DFT results

amorphous Zn46Sn26Ga17In11 oxide / r2SCAN (remark: a learned potential made the glass) / static relative permittivity ε_r 13.737
amorphous Ge33Sb24Se24S19 / r2SCAN (remark: a learned potential made the glass) / static relative permittivity ε_r 22.312
Si0.46B0.37Ca0.17Ox glass / r2SCAN (remark: a learned potential made the glass) / static relative permittivity ε_r 5.524
amorphous B50Y28Mg22 oxide / r2SCAN (remark: a learned potential made the glass) / static relative permittivity ε_r 10.505
B0.37Si0.37Al0.26Ox glass / r2SCAN (remark: a learned potential made the glass) / static relative permittivity ε_r 4.169
silicon aluminum strontium oxynitride glass (Si0.5Al0.35Sr0.15O1.413N0.175) / r2SCAN (remark: a learned potential made the glass) / static relative permittivity ε_r 7.050
Zr0.69Al0.18Ti0.13Ox glass / r2SCAN (remark: a learned potential made the glass) / static relative permittivity ε_r 21.745
Ge0.27Sb0.25S0.24Se0.24 glass / r2SCAN (remark: a learned potential made the glass) / static relative permittivity ε_r 20.284
TaNbOx glass (Ta:Nb = 82:18) / r2SCAN (remark: a learned potential made the glass) / static relative permittivity ε_r 20.437
Se0.41Ge0.38As0.21 glass / r2SCAN (remark: a learned potential made the glass) / static relative permittivity ε_r 15.339
Si0.66Al0.14Ti0.12B0.08Ox glass / r2SCAN (remark: a learned potential made the glass) / static relative permittivity ε_r 5.228
silicon aluminum yttrium boron oxynitride glass (Si0.63Al0.21Y0.1B0.06O0.797N0.679) / r2SCAN (remark: a learned potential made the glass) / static relative permittivity ε_r 7.512
amorphous Hf45Al33La22 oxide / r2SCAN (remark: a learned potential made the glass) / static relative permittivity ε_r 18.007
Se0.41As0.33Sb0.26 glass / r2SCAN (remark: a learned potential made the glass) / static relative permittivity ε_r 22.399
Zr0.47Y0.28La0.18Hf0.07Ox glass / r2SCAN (remark: a learned potential made the glass) / static relative permittivity ε_r 21.519
Al0.65Na0.35Ox glass / r2SCAN (remark: a learned potential made the glass) / static relative permittivity ε_r 7.218
amorphous Zn61Ga23Ge8Si8 oxide / r2SCAN (remark: a learned potential made the glass) / static relative permittivity ε_r 11.437
Ta0.61Si0.39Ox glass / r2SCAN (remark: a learned potential made the glass) / static relative permittivity ε_r 10.201
SiGeOx glass (Si:Ge = 90:10) / r2SCAN (remark: a learned potential made the glass) / static relative permittivity ε_r 3.757
Hf0.51Ti0.27Al0.22Ox glass / r2SCAN (remark: a learned potential made the glass) / static relative permittivity ε_r 18.428
amorphous Al77Hf14La9 oxide / r2SCAN (remark: a learned potential made the glass) / static relative permittivity ε_r 11.563
HfSiOx glass (Hf:Si = 76:24) / r2SCAN (remark: a learned potential made the glass) / static relative permittivity ε_r 14.719
Al0.58Zr0.42Ox glass / r2SCAN (remark: a learned potential made the glass) / static relative permittivity ε_r 14.955
SiNH glass (atomic ratio Si:N:H = 67:10:23, 2.330 g/cc) / r2SCAN (remark: a learned potential made the glass) / static relative permittivity ε_r 13.584
Hf0.5Y0.28Ti0.14Zr0.08Ox glass / r2SCAN (remark: a learned potential made the glass) / static relative permittivity ε_r 20.929
Si0.54Al0.23La0.18B0.05Ox glass / r2SCAN (remark: a learned potential made the glass) / static relative permittivity ε_r 7.633
amorphous Si82B11Al7 oxide / r2SCAN (remark: a learned potential made the glass) / static relative permittivity ε_r 3.942
Zr0.56La0.34Y0.1Ox glass / r2SCAN (remark: a learned potential made the glass) / static relative permittivity ε_r 22.499
TiSiOx glass (Ti:Si = 62:38) / r2SCAN (remark: a learned potential made the glass) / static relative permittivity ε_r 12.668
Hf0.51La0.49Ox glass / r2SCAN (remark: a learned potential made the glass) / static relative permittivity ε_r 22.824
amorphous Al73Si27 oxynitride with 26% N / r2SCAN (remark: a learned potential made the glass) / static relative permittivity ε_r 8.407
Hf0.54Ta0.28La0.18Ox glass / r2SCAN (remark: a learned potential made the glass) / static relative permittivity ε_r 19.930